crystal & space group & theory & remark & bulk modulus [GPa] \\
\hline
monoclinic Zn$_{4}$Te$_{3}$Se & Cm & Stillinger-Weber (force field) & - & 44 \\
Y4Fe4B3C & I4mm & PBEsol & doubtful: it relaxed to a cell whose proportions differ from the given one's by over 8% & 74 \\
monoclinic AuNa$_{4}$I$_{2}$Cl & P2/m & PBEsol & - & 19 \\
monoclinic Sc$_{2}$H$_{2}$O$_{2}$SeS & Pm & SevenNet-0 (machine-learned potential) & - & 59 \\
orthorhombic CdPt$_{2}$CaSr & Imm2 & HSE06 & - & 70 \\
tetragonal Al$_{2}$PtFe & P4/mmm & MACE-MPA-0 (machine-learned potential) & - & 219 \\
CdHg4Zn3Te8 & R3m & PET-OMat-S (machine-learned potential) & - & 36 \\
hexagonal NaRb$_{2}$P & P6$_{3}$/mmc & LDA & - & 19 \\
triclinic Cd$_{3}$ZnBe$_{2}$Te$_{6}$ & P1 & SevenNet-0 (machine-learned potential) & - & 40 \\
rhombohedral Al$_{4}$InSb$_{5}$ & R3m & PBEsol & - & 51 \\
trigonal ZnCoCa$_{2}$O$_{2}$Se$_{2}$ & P3m1 & PBEsol & not the ground state & 69 \\
tetragonal ZrScMg & I4mm & PET-MAD-S 1.6 (machine-learned potential) & - & 55 \\
trigonal OsTi$_{2}$ & P$\bar{3}$m1 & PBEsol & - & 203 \\
triclinic AuIn$_{2}$LuO$_{6}$ & P$\bar{1}$ & MACE-MPA-0 (machine-learned potential) & - & 142 \\
Sc2RuPt & P4/mmm & PET-OMat-S (machine-learned potential) & - & 138 \\
tetragonal InZnAgTi & P4mm & PBEsol & - & 108 \\